| Compound | Symmetry | System | Theory | Remark | Largest spin moment on one atom [μB] |
|---|---|---|---|---|---|
| orthorhombic Co$_2$CuBa$_2$O$_5$ | Immm | - | PBE+U | - | 2.580 |
| tetragonal MoHfS$_4$ | P-4m2 | at the lattice parameters of HfZrS$_4$ | DFT (PBE) | - | 1.821 |
| Mo3MnC3 | Cmcm | - | DFT (PBE) | - | 1.620 |
| monoclinic Mo$_3$Eu$_2$Si$_4$ | P2$_1$/c | - | PBE+U | - | 6.640 |
| orthorhombic V$_2$SrO$_4$ | Cmc2$_1$ | - | PBE+U | - | 1.910 |
| tetragonal RuSnBa$_2$O$_6$ | P4/mmm | - | WC | doubtful | 1.154 |
| cubic ReK$_2$Br$_6$ | - | biaxially strained by +2.4% in the (001) plane | DFT (PBEsol) | not the ground state | 2.165 |
| tetragonal Ni$_4$PtEu$_2$B$_3$ | P4/mbm | - | PBE+U | - | 6.680 |
| tetragonal MnCa$_2$Si$_2$O$_7$ | P-42$_1$m | - | PBE+U | - | 4.590 |
| Li2InFeS4 | F222 | - | DFT (PBE) | - | 3.406 |
| rhombohedral CoAg$_2$O$_2$ | R-3m | - | RPBE | - | 0.193 |
| RbNiI3 | P63/mmc | - | PBEsol+U | - | 1.529 |